Compound  Space group  Method  Result
La<sub>2</sub>SbN  P4/nmm  r2SCAN+rVV10  La 5d electron count per atom (filled states) 1.6; La 5d-band center vs. E<sub>F</sub> (occupied states) -2.29 eV; La 4f electron count per atom (filled states) 0.2; La 4f-band center vs. E<sub>F</sub> (occupied states) -1.70 eV; Sb 5s electron count per atom (filled states) 1.6; Sb 5s-band center vs. E<sub>F</sub> (occupied states) -8.36 eV
YAgW2O8  P2/c  DFT (r2SCAN)  Ag 4d electron count per atom (filled states) 9.8; Ag 4d-band center vs. VBM (occupied states) -1.44 eV; Y 4d electron count per atom (filled states) 1.1; Y 4d-band center vs. VBM (occupied states) -4.50 eV; W 5d electron count per atom (filled states) 3.1; W 5d-band center vs. VBM (occupied states) -5.44 eV
ordered SrTe<sub>0.5</sub>Se<sub>2.5</sub>  P2<sub>1</sub>2<sub>1</sub>2  r2SCAN+rVV10  Te 5s electron count per atom (filled states) 1.9; Te 5s-band center vs. VBM (occupied states) -11.72 eV; Te 5p electron count per atom (filled states) 3.2; Se 4p electron count per atom (filled states) 4.8; Se 4p-band center vs. VBM (occupied states) -2.21 eV
LaIr<sub>2</sub>Zn<sub>4</sub>  P4<sub>2</sub>/mnm  DFT (r2SCAN)  La 5d electron count per atom (filled states) 2.4; La 5d-band center vs. E<sub>F</sub> (occupied states) -3.14 eV; La 4f electron count per atom (filled states) 0.3; La 4f-band center vs. E<sub>F</sub> (occupied states) -1.85 eV; Ir 5d electron count per atom (filled states) 8.5; Ir 5d-band center vs. E<sub>F</sub> (occupied states) -2.30 eV